Calculated properties

Calculations on ordered Sn0.875Si0.125 (No. 160) with DFT-PBEsol yield a formation energy of 0.1 eV atom⁻¹.
Calculations on LaAuO2 (No. 166) with DFT-HSE06 (remark: without LO-TO splitting) yield a highest optical phonon frequency at Γ of 641 cm⁻¹.
With vdW-DF3-opt2, we obtain for Ba2ReH7 (No. 8) (+1.6% (001) biaxial strain) an E(ε) − E(0) of 1.607 meV atom⁻¹ and a mean in-plane stress σ∥ (positive = tensile) of 1.200 GPa.
With r2SCAN+rVV10, we obtain for Zr2SiAsTe2 (No. 115) (+2.25% (001) biaxial strain) a D(E) averaged from about 0.2 eV below to about 0.2 eV above EF of 0.222 states/eV per atom, an E(ε) − E(0) of 12.26 meV atom⁻¹ and a mean in-plane stress σ∥ (positive = tensile) of 3.665 GPa.
Calculations on MgC2 (No. 136) with evGW@r2SCAN yield a theoretical bandgap of 5.2 eV.
Calculations on BaSiS3 (C2/m) with DFT-r2SCAN yield a static dielectric constant ε0 of 13.
Calculations on KVCl6 (F-43m) with MACE-MPA-0 (machine-learned potential) yield a V/N of 30 Å³/atom.
Calculations on Ca3Cd2Sb4 (No. 12) with DFT-PBEsol (remark: without LO-TO splitting) yield a highest optical phonon frequency at Γ of 191 cm⁻¹.
Calculations on TiIrRhPt (No. 47) (under uniaxial strain of +3% in the [100] direction, other dimensions fixed) with DFT-r2SCAN yield a mean nearest-neighbour (NN) spacing of 2.745 angstrom, a smallest first-neighbour distance of platinum of 2.745 angstrom and a longest Pt–X distance (X = first-shell neighbor) of 2.766 angstrom.
With DFT-HSE06, we obtain for YAu5 (No. 216) a D(E) averaged from about 0.2 eV below to about 0.2 eV above EF of 0.515 states/eV per atom, an isotropic shear modulus μ (Hill approximation) of 16.87 GPa, a Young's modulus E in the Hill approximation of 48.44 GPa, an elastic stiffness coefficient c11 of 147.1 GPa, an elastic stiffness coefficient c12 of 115.4 GPa and an elastic stiffness coefficient c44 of 17.57 GPa.
With TM, we obtain for Rh2Co3Ni (No. 12) (remark: doubtful: it includes the strain energy of another functional's geometry) a formation energy of 0.1 eV atom⁻¹.
With DFT-PBEsol, we obtain for CaMgLaGa (No. 216) (remark: without LO-TO splitting) a highest optical phonon frequency at Γ of 213 cm⁻¹.
Calculations on Ta2O5 (No. 12) with DFT-r2SCAN yield a lowest optical phonon frequency at Γ (imaginary shown as negative) of 93.93 cm⁻¹.
Calculations on MoCuAl2 (No. 123) with DFT-HSE06 yield a lowest optical phonon frequency at Γ (imaginary shown as negative) of 170.9 cm⁻¹.
Calculations on AuIrS2 (R-3m) with DFT-HSE06 yield a V/N of 19 Å³/atom.
With DFT-HSE06, we obtain for IrRhZnGa (No. 216) (-3% (110) biaxial strain) a theoretical bandgap of 0.0 eV.
Calculations on NbMo2Si6 (No. 21) (+2% (001) biaxial strain) with DFT-r2SCAN yield a lowest optical phonon frequency at Γ (imaginary shown as negative) of 178.9 cm⁻¹.
With r2SCAN+D3(BJ)-ATM, we obtain for ordered IrPTe0.25S0.75 (No. 146) an effective mass of electrons of 0.59 mₑ.
Calculations on La3ScO (No. 221) with DFT-HSE06 yield a D(E) averaged from about 0.2 eV below to about 0.2 eV above EF of 0.752 states/eV per atom, an isotropic shear modulus μ (Hill approximation) of 31.41 GPa, a Young's modulus E in the Hill approximation of 79.69 GPa, an elastic stiffness coefficient c11 of 90.56 GPa, an elastic stiffness coefficient c12 of 40.88 GPa and an elastic stiffness coefficient c44 of 36.74 GPa.
Calculations on MgMoSe4 (P2/c) with PET-OMAD-S (machine-learned potential) (remark: without LO-TO splitting) yield a highest optical phonon frequency at Γ of 261 cm⁻¹.
With HISS, we obtain for Ti2PtS3Se3 (P3m1) a theoretical min. direct gap of 1.000 eV.
With DFT-r2SCAN, we obtain for Ta2W2MoN5 (No. 156) a formation energy of -0.7 eV atom⁻¹.
Calculations on CdS (No. 160) with DFT-HSE06 yield a theoretical bandgap of 2.1 eV. As measured, CdS (phase not stated) has a band gap of 2.4 eV (bulk crystal).
With DFT-PBEsol, we obtain for YLuTaAsO8 (No. 119) an isotropic shear modulus μ (Hill approximation) of 49.52 GPa, a Young's modulus E in the Hill approximation of 132.8 GPa, an elastic stiffness coefficient c11 of 238.6 GPa, an elastic stiffness coefficient c12 of 56.89 GPa and an elastic stiffness coefficient c13 of 91.08 GPa.
With DFT-HSE06, we obtain for Ti2CN (No. 51) a D(E) averaged from about 0.2 eV below to about 0.2 eV above EF of 0.378 states/eV per atom.
With DFT-PBEsol, we obtain for NbWRuC3 (No. 38) (remark: without LO-TO splitting) a highest optical phonon frequency at Γ of 693 cm⁻¹.
With DFT-HSE06, we obtain for Cs2MoOF5 (No. 107) (-3.6% (001) biaxial strain) a V/N of 22 Å³/atom.
With DFT-PBEsol, we obtain for ThSeF2 (No. 59) a formation energy of -3.2 eV atom⁻¹.
Calculations on Ti2NbAl3 (No. 65) with PET-MAD-S 1.6 (machine-learned potential) yield an incompressibility of 119 GPa.
Calculations on LiBa2CuAs2 (No. 187) with rSCAN yield a theoretical min. direct gap of 0.720 eV.
Calculations on BaMgAg2Ga (No. 44) with DFT-HSE06 (remark: doubtful: it relaxed to a cell whose proportions differ from the given one's by over 8%) yield a D(E) averaged from about 0.2 eV below to about 0.2 eV above EF of 0.492 states/eV per atom.
With DFT-r2SCAN, we obtain for SrZn3In (I4mm) a V/N of 22 Å³/atom.